Computed values

Crystal	Space group	Case	observed	Functional	Remark	Electron effective mass [electron masses]
BaSrZr2O6	Amm2	-	-	r2SCAN+rVV10	-	0.54
LaFeO3	P3m1	-	-	PBEsol	doubtful	4.33
SnSiO4	P-421m	on the lattice of SnGeO4	-	GLLB-SC	-	0.28
brookite TiO2	Pbca	-2% uniaxial strain along [001]	unstrained TiO2 (anatase, I41/amd): electron mass = 1 m_e (smallest effective mass, slightly oxygen-deficient)	PBE	-	1.73
Na6AsPO8	P23	at p = 7.5 GPa	-	mBJ	-	0.74
15R-ZnS	-	-	ZnS (phase not stated): electron mass = 0.28 m_e (at Γ)	PBEsol	-	0.17
SrSnO3	P6_3mc	-	-	PBEsol+D3(BJ)	-	0.36
ZnMgBr2I2	Pmm2	-	-	vdW-DF-cx	-	0.31
WS2	P63/mmc	+2.4% biaxial strain in the (0001) plane	-	GFN1-xTB (tight binding)	-	0.54
Li4TiO4	Cmcm	+4.5% shear strain between [001] and [010]	-	PBEsol	doubtful	3.78
ZnWO4	P2/c	-1% [010] uniaxial strain	-	PBE	doubtful: the differences between the cells may be largely numerical noise or rounding	1.42
BC8 C	-	-	C (diamond, Fd-3m): electron mass = 0.386 m_e (single crystal, conductivity, time-resolved cyclotron resonance)	SCC-DFTB (tight binding)	-	0.54